Crystal  System  Theory  Remark  Result
interstitial H near the interface of SiO2 on Si(111)  0.1 Å into the amorphous SiO2 from interface 1, bonded to 2 Si at charge +1, bonded to 1 Si at charge -1  HSE06 hybrid DFT  one site in one model; a metastable level; its rebonding leaves an atom further out short of a bond; this method missed its lab check; includes rebonding  vertical level above valence band of Si (charge 0 to -1) 1.24 eV; relaxation energy after the vertical transition (charge 0 to -1) 0.73 eV; mass-weighted displacement ΔQ between the charge states (0/-1) 8.1 amu^½ Å
Ti on Si's site near the interface of Si4O5N2 on Si(001)  1.5 Å into the amorphous Si4O5N2 from interface 2, at a site bonded to 1 N + 3 O  HSE06 hybrid DFT  one site in one model; one charge is only metastable; this method missed its lab check  vertical level above valence band of Si (charge -1 to 0) 0.87 eV; relaxation energy after the vertical transition (charge -1 to 0) 1.05 eV; mass-weighted displacement ΔQ between the charge states (0/-1) 3.2 amu^½ Å
silicon monovacancy near the interface of HfSiO4 with the (001) face of silicon  4-fold Si-coordinated site in Si, 1.8 Å away from interface 1, where the upper Si(001) face meets HfSiO4  HSE06 hybrid DFT  one site in one model; the defect moves or rebonds away from this site; includes a wider rearrangement of the stack; this method missed its lab check  vertical level above valence band of Si (charge +1 to 0) 0.88 eV; relaxation energy after the vertical transition (charge +1 to 0) 0.21 eV; vertical level above valence band of Si (charge 0 to +1) 0.28 eV; relaxation energy after the vertical transition (charge 0 to +1) 0.39 eV; mass-weighted displacement ΔQ between the charge states (+1/0) 3.1 amu^½ Å